DFT results

Crystal  Space group  System  Method  Remark  Result
intermetallic HfIrIn  P-62m, no. 189  neutral Ir-on-In antisite defect, 27-atom supercell, elemental reference states  PBEsol  -  defect formation energy 0.7 eV
CoPtGe4  R-3m  -  LDA  -  D(E) averaged from about 0.4 eV below to about 0.4 eV above E_F 0.345 states/eV per atom
gadolinium chromium silicide (GdCr2Si2)  I4/mmm, no. 139  (100)-oriented surface, 5.7 Å slab  PBEsol  doubtful  work function 4.0 eV
Ta3Nb4CN6  I4mm, no. 107  -  PBEsol  -  E_f -1.1 eV atom⁻¹